First-principles data

Within r2SCAN, Sr2Zr2Sb2OF2 (I4/mmm) is found to have a D(E) averaged from about 0.4 eV below to about 0.4 eV above E_F of 0.269 states/eV per atom. Within r2SCAN+D3(BJ), a neutral O interstitial defect in Ga2In4PdLa (P4/mmm, No. 123) (32-atom simulation cell) is found to have a D(E) averaged from about 0.4 eV below to about 0.4 eV above E_F of 0.277 states/eV per atom. A neutral Se-on-W antisite (site 2 of 2) in TaW2MoSe8 (Cm) (24-atom cell) was studied in r2SCAN+D3(BJ)-ATM, where its D(E) averaged from about 0.4 eV below to about 0.4 eV above E_F equals 0.203 states/eV per atom. An O substitutional on N (next to 3 Nb and 3 V) in VNbHf2N4 (P3m1, No. 156) (1/16 substitution) was studied in r2SCAN-L, where its D(E) averaged from about 0.4 eV below to about 0.4 eV above E_F equals 0.402 states/eV per atom.